## NaSrVF6 in P312, neutral Na interstitial, 27-atom cell
SOGGA results
total spin magnetic moment of the cell: 7 Bohr magnetons
maximum atom-resolved spin moment: 2.134 Bohr magnetons

## monoclinic Nb4Rh5As5 in #5, iron-on-rhodium substitution (Fe_Rh) (7-fold site), 1 out of 10
r2SCAN results
total spin magnetic moment of the cell: 1 Bohr magnetons
maximum atom-resolved spin moment: 1.390 Bohr magnetons

## keutschite (AgCu2AsS4), neutral sulfur-on-arsenic antisite defect (S_As), 40-atom supercell
r2SCAN results
total spin magnetic moment of the cell: 1 Bohr magnetons
maximum atom-resolved spin moment: 0.109 Bohr magnetons

## trigonal In4Al2P3As3 in #156, iron-on-aluminum substitution (Fe_Al) (site 1 of 2), 1 out of 8
PBEsol+SOC results
remark: doubtful: the moment doesn't fit the electron count, so bands are partly filled on this k-mesh
total spin magnetic moment of the cell: 4.765 Bohr magnetons
maximum atom-resolved spin moment: 3.392 Bohr magnetons
highest atom-resolved orbital moment mL in absolute value: 0.109 Bohr magnetons